DFT results

tantalum silicide TaSi2 [P6_222, No. 180], off-center substitutional N at the Si site by PBEsol + defect scattering theory (remark: not checked against measurements) → orientationally averaged specific residual resistivity (dilute limit) 66.3 μΩ cm per at.%